Q: What does SCAN+rVV10 give for LaAlWO6 (lanthanum aluminum tungsten oxide) (P312, trigonal)?
A: The electron effective mass m* is 1.21 m0.

Q: What does HSE06 give for ordered HfIn0.5Al0.5 (P4/mmm, tetragonal)?
A: The elastic tensor component C33 is 181.9 GPa, the elastic tensor component C44 is 82.35 GPa, the Voigt-Reuss-Hill Poisson ratio ν_VRH is 0.249, the longitudinal acoustic velocity (polycrystalline average) is 4.350 km s⁻¹, the speed of sound (shear waves, polycrystal) is 2.514 km s⁻¹ and the Debye characteristic temperature from elastic data is 305.6 K.

Task: estimate the TM result for a Zr-on-Ta substitution in TaNb2MoC2 (tantalum niobium molybdenum carbide) (P3m1, trigonal) (sublattice concentration 1/4).
Answer: N(E) within ~0.4 eV of EF 0.408 states/eV per atom

Task: estimate the PBEsol result for the (10-10) surface of ScPdGa (P-62m) (18.9 Å film).
Answer: work function Φ 3.89 eV

Task: estimate the PET-OMat-S (machine-learned potential) result for In substituting for Hg in HgSe (P42/mnm) (1 in 16).
Answer: substitutional energy -0.88 eV

Task: estimate the PBEsol result for a Bi-on-Ge substitution in Ga2Ge2O7 (P21/c, monoclinic) (sublattice concentration 1/8).
Answer: theoretical widest DOS gap near the Fermi level EF 1.369 eV and theoretical HOMO-LUMO energy gap ΔEHL 0.174 eV

Task: estimate the HSE12s result for the (010) surface of GdScO3 (gadolinium scandium oxide) (P21/m, monoclinic) (slab thickness = 7.7 Å).
Answer: conduction band minimum below the vacuum level 1.15 eV

Task: estimate the optB88-vdW result for a neutral Au monovacancy in Pd6Au2Ag intermetallic (C2/m, monoclinic) (vs. pure elements, 36 atoms/cell) (remark: doubtful: it includes the strain energy of another functional's geometry).
Answer: E_form 1.32 eV

Q: What does PBEsol give for the (110) surface of TiNiAl2 (P4/mmm) (8.0 Å film)?
A: The average nearest-neighbor distance ⟨dNN⟩ is 2.499 Å, the film thickness (nucleus to nucleus) is 6.066 Å and the minimum interatomic distance is 2.381 Å.

Task: estimate the HSE06 result for a Se-on-Te substitution (site 2 of 2) in ordered Ba0.5Sr0.5AgTeF (P4mm, tetragonal) (sublattice concentration 1/8).
Answer: theoretical widest DOS gap near the Fermi level EF 2.203 eV and theoretical HOMO-LUMO energy gap ΔEHL 2.203 eV

Task: estimate the HSE06 result for the (100) surface of VHfTaO6 (vanadium hafnium tantalum oxide) (P42nm, tetragonal) (slab thickness = 9.5 Å).
Answer: VBM depth below vacuum 6.69 eV

Q: What does rMS-RPBEl give for the (100) surface of CaPt2AlGe (calcium platinum aluminum germanide) (P4/nmm, tetragonal) (slab thickness = 8.2 Å)?
A: The work function Φ is 3.76 eV.

Task: estimate the r²SCAN result for the (101) surface of Sr3Mg2 intermetallic (P4/mmm, tetragonal) (slab thickness = 12.3 Å).
Answer: γ_surf 0.53 J/m2

Task: estimate the HSE06 result for MoPdSe4 (molybdenum palladium selenide) (P21/c, monoclinic) (remark: doubtful: a missing or small moment may come from starting with too little spin, or none).
Answer: formation enthalpy -0.28 eV/atom

Task: estimate the MACE-MPA-0 (machine-learned potential) result for a neutral Au monovacancy (site 2 of 3) in Sr2Au4ZnGe3 (strontium gold zinc germanide) (P-4m2, tetragonal) (vs. pure elements, 30 atoms/cell).
Answer: E_form 0.96 eV

Task: estimate the HISS result for the (100) surface of Ru2CoNiAl4 intermetallic (I4/mmm, tetragonal) (slab thickness = 10.4 Å) (remark: doubtful: it includes the strain energy of another functional's geometry).
Answer: γ_surf 2.44 J/m2

Task: estimate the r²SCAN result for B substituting for C (next to 6 Ti) in Ti3TaC2As2 (P3m1) (1 in 8).
Answer: cell parameter a 3.261 Å, unit-cell parameter c 11.84 Å, avg. dopant–NN distance (6 neighbors) 2.235 Å and volumetric strain based on volume per atom 0.752 %

Q: What does r²SCAN give for Br substituting for Te (site 2 of 3) in Mg2Cd3Se2Te3 (Cm) (1 in 9)?
A: The theoretical widest DOS gap near the Fermi level EF is 1.488 eV and the theoretical HOMO-LUMO energy gap ΔEHL is 0.000 eV.

Task: estimate the GFN1-xTB (tight binding) result for a W-on-Mo substitution in MoNbS2Se2 (P-6m2, hexagonal) (sublattice concentration 1/4) (remark: doubtful: it relaxed to a cell whose proportions differ from the given one's by over 8%).
Answer: N(E) within ~0.4 eV of EF 0.654 states/eV per atom

Task: estimate the PBEsol result for a film, in (001) orientation, of CsF2 (cesium fluoride) (roughly 11 Å in thickness, outermost F sites occupied by Br).
Answer: average nearest-neighbor distance ⟨dNN⟩ 2.419 Å and height difference Δz between the highest and lowest atoms 13.03 Å

Q: What does HISS give for the (100) surface of alpha-V2O5 (Pmmn) (7.1 Å film) (remark: doubtful: it includes the strain energy of another functional's geometry)?
A: The γ_surf is 0.54 J/m2.

Task: estimate the optB88-vdW result for a neutral Ge monovacancy in Sr2SnGe2 (strontium tin germanide) (P4/mbm, tetragonal) (vs. pure elements, 30 atoms/cell) (remark: doubtful: it includes the strain energy of another functional's geometry).
Answer: E_form 0.77 eV

Q: What does r²SCAN give for Cd substituting for Al (next to 6 Ni) in ZrNiCuAl (P-3m1) (1 in 8)?
A: The N(E) within ~0.4 eV of EF is 0.531 states/eV per atom.

Task: estimate the HISS result for TaAs2 (C2/m).
Answer: theoretical HOMO-LUMO energy gap ΔEHL 0.028 eV

Q: What does HSE06 give for the (100) surface of Ir3Rh intermetallic (I4/mmm, tetragonal) (slab thickness = 5.7 Å) (remark: doubtful: it includes the strain energy of another functional's geometry)?
A: The γ_surf is 3.22 J/m2.

Q: What does PBEsol give for PtLi6 (C2/m)?
A: The cell parameter a is 7.585 Å, the lattice constant b is 4.397 Å, the unit-cell parameter c is 7.015 Å, the density ρ is 3.606 g/cc, the average nearest-neighbor distance ⟨dNN⟩ is 2.509 Å and the average distance from Pt to its 8 nearest neighbors is 2.654 Å.

Task: estimate the BLYP result for the (010) surface of Ti5CrN6 (C2/m) (13.3 Å film) (remark: not the ground state; doubtful: it includes the strain energy of another functional's geometry).
Answer: γ_surf 2.20 J/m2

Q: What does HSE06 give for RuAl3 intermetallic (P42/mnm, tetragonal)?
A: The median optical excitation energy is 3.756 eV.

Q: What does HSE06 give for a Bi-on-Si substitution in CdLi2SiO4 (Pmn21, orthorhombic) (sublattice concentration 1/4) (remark: doubtful)?
A: The theoretical widest DOS gap near the Fermi level EF is 1.462 eV.

Q: What does HSE06 give for BeZn3Se2S2 (Cmm2)?
A: The theoretical electronic band gap is 3.20 eV.

Task: estimate the HISS result for a (100)-oriented Zn2Ge3O8 surface (C2/m, monoclinic) (slab thickness = 14.4 Å).
Answer: VBM depth below vacuum 8.02 eV

Q: What does HSE06+D3 give for a freestanding sheet of β-As2Te3 (R-3m, rhombohedral) (1L nanosheet)?
A: The theoretical Eg (direct) is 1.008 eV and the hole effective mass (harmonic mean over directions) is 0.239 m0.
When bulk As2Te3 (C2/m) is measured, the band gap is 1.0 eV (298 K).